{"compound": "Au₇CuAl₂(100)", "space_group": "I4/mmm", "system": "4.1 Å thick film", "method": "DFT-PBEsol", "surface energy per unit area [J/m^2]": 1.1}
{"compound": "Ru₅Co₃", "space_group": "P3m1", "system": "Mo(Ru) (site 4 of 5), 5% Mo substitution", "method": "DFT-PBEsol", "density of electronic states g(E) within roughly 0.4 eV on either side of the Fermi level [states/eV per atom]": 1.054, "spin polarization around the Fermi energy [%]": -4.77, "cell spin magnetic moment [Bohr magnetons]": 12.94, "highest spin moment of any atom [Bohr magnetons]": 1.416}
{"compound": "TiTaNbIr", "space_group": "F4̄3m", "system": "neutral V(Ti), 32 atoms per supercell, pure elements as reference", "method": "SevenNet-0 (machine-learned potential)", "formation enthalpy [eV]": 1.4}
{"compound": "Ba6Sr8Ni", "space_group": "R-3", "method": "DFT-PBEsol", "lowest optical-branch frequency at the BZ center (negative for an imaginary mode) [cm^-1]": 39.84}
{"compound": "GaAlBAs₃", "space_group": "Cm", "method": "WC", "remark": "doubtful", "electron band mass [m_0]": 0.33}
{"compound": "famatinite-type Cu₃SbSe₄", "system": "Ta(Cu) (site 2 of 2), substitution level 1/12", "method": "MS-PBEl", "density of electronic states g(E) within roughly 0.4 eV on either side of the Fermi level [states/eV per atom]": 0.380}
{"compound": "NaPrO₂(001)", "space_group": "I4₁/amd", "system": "5.4 Å thick film", "method": "DFT-r2SCAN", "valence band maximum below the vacuum level [eV]": 2.3}
{"compound": "Ba₂Ir₃AgSn₄", "space_group": "C222", "system": "Bi(Sn) (site 1 of 3), substitution level 1/12", "method": "DFT-PBEsol", "density of electronic states g(E) within roughly 0.4 eV on either side of the Fermi level [states/eV per atom]": 0.666}